DFT results

DFT (r2SCAN) gives a Zn atom (bonded to 4 O; 3.43 Å from the defect) at an O vacancy holding two H (charge 0; as two H on metals; the missing O was bonded to 2 Ga and 1 Zn; nearest metals Ga at 1.7 Å, Ga at 1.9 Å, Zn at 3.4 Å, In at 3.9 Å and Ga at 4.1 Å) in reduced-density amorphous InGaZnO4 (ρ = 5.24 g cm⁻³) (remark: not checked against measurements; a learned potential made the glass; with the core hole its sign may differ) an initial-state Zn 1s core-level binding energy shift relative to the Zn average in the defect-free film of 0.04 eV and an initial-state Zn 1s core-level binding energy shift relative to the same atom in the defect-free structure of 0.12 eV.